First-principles data

cinnabar HgTe, (101̄0) face, 5.5 Å film | DFT-PBE | surface energy: 0.25 J/m²
orthorhombic HfO₈TiZr₂ [Cmmm, No. 65], neutral Ti antisite on the Zr site, 24-atom cell | PBE0 | computed largest gap near E_F: 4.851 eV | computed HOMO-LUMO gap: 4.851 eV
orthorhombic Ag₂Se [Cmcm, No. 63], (100) face, 4.5 Å film | HSE06@PBE | electron affinity (EA): 3.47 eV
GaIn₂Sb₃Te₉, ultrathin sheet | DFT-PBEsol (remark: doubtful: the cell and its end members may not have kept one structure) | mixing enthalpy ΔH_mix with respect to InSbTe₃ and GaSbTe₃ in the same 2D structure: 0.548 meV atom⁻¹
orthorhombic O₄SiSn [C222₁, No. 20], substitutional Sb on the Sn site, 1 in 4 | hybrid DFT (HSE06) | computed largest gap near E_F: 1.857 eV | computed HOMO-LUMO gap: 1.852 eV | total magnetic moment per cell: 1 μ_B | maximum local spin moment: 0.238 μ_B
zinc-blende HgSe [F-43m], (110) surface, 13.0 Å film | r2SCAN+rVV10 | ionization energy: 5.51 eV [measured: HgSe (F-43m): ionisation energy 5.8 eV (photoelectric threshold)]
tetragonal CoNiSn₄ [P4/mmm, No. 123], substitutional Ag on the Ni site, 1 in 4 | DFT-PBEsol | unit cell dimension a: 4.391 Å | c-axis lattice parameter: 6.201 Å | ⟨d_NN⟩ (dopant site, 8-fold coordination): 2.802 Å | change in average atomic volume: 3.139 %
InGaSe2 [P63mc], sheet, 3 layers | HSE06@PBE | computed band gap: 1.36 eV
BrFN₂Ti₂, ultrathin sheet | DFT-PBEsol | unit cell dimension a: 3.164 Å | lattice parameter b: 3.922 Å | thickness t measured between outermost atomic centres: 4.861 Å
trigonal MoSeTe₃W [P3m1, No. 156] | PBE0@PBE | computed largest gap near E_F: 1.735 eV | computed HOMO-LUMO gap: 1.735 eV
HfTe2 [P-3m1], sheet, 1 layer | DFT (r2SCAN) | DOS near E_F (about ±0.2 eV): 0.231 states/eV per atom
willemite-II N₄Si₃, neutral N monovacancy, 28-atom cell, Si-rich | DFT (r2SCAN) | formation enthalpy: 3.83 eV
tetragonal In [I4/mmm, No. 139] | DFT-PBE | DOS near E_F (about ±0.2 eV): 0.464 states/eV per atom | mean carrier speed at the Fermi energy: 14.35 10⁵ m/s
Br₃Cl₃Cr₂, ultrathin sheet | DFT-PBE | maximum local spin moment: 3.138 μ_B
monoclinic PdPt₅Si₃ [C2, No. 5], (100) face, 6.1 Å film | DFT (r2SCAN) | work function Φ: 5.17 eV
orthorhombic GeHfO₄ [Cmmm, No. 65] | DFT-PBE | computed band gap: 1.51 eV
orthorhombic MoN₂W [Pmm2, No. 25], (110) face, 9.1 Å film | DFT (r2SCAN) | DOS near E_F (about ±0.2 eV): 0.627 states/eV per atom
TiNiSi2 [Pmn21], (100) surface, 7.6 Å film | DFT-PBEsol | DOS near E_F (about ±0.2 eV): 0.454 states/eV per atom
orthorhombic AlN₂Sc [Pmmm, No. 47], under +1.6% of biaxial strain in the (100) plane ({110} on the underlying cubic axes) | DFT-PBEsol | unit cell dimension a: 3.015 Å | lattice parameter b: 3.082 Å | c-axis lattice parameter: 4.379 Å
orthorhombic BaOSZn [Cmcm, No. 63], (100) face, 5.9 Å film | DFT-PBEsol | surface energy: 0.78 J/m²
V6Ni16Si7 [Fm-3m] | DFT-PBE | DOS near E_F (about ±0.4 eV): 0.932 states/eV per atom | degree of spin polarisation around E_F: 20.00 % | maximum local spin moment: 0.870 μ_B
hexagonal MoSe₄Ta [P6̄m2, No. 187], neutral Mo antisite on the Ta site, under -0.75% of biaxial strain in the (0001) plane, 24-atom cell | optB88-vdW (remark: doubtful) | DOS near E_F (about ±0.4 eV): 0.322 states/eV per atom
tetragonal C₅Hf₄Ta [I4/m, No. 87] | SCAN | DOS near E_F (about ±0.4 eV): 0.168 states/eV per atom
Sb2Se2Te, neutral Se vacancy (6-fold site) in a sheet, under -1.5% of biaxial strain in its plane, 35-atom cell | HSE06@PBE | computed largest gap near E_F: 0.618 eV | computed HOMO-LUMO gap: 0.527 eV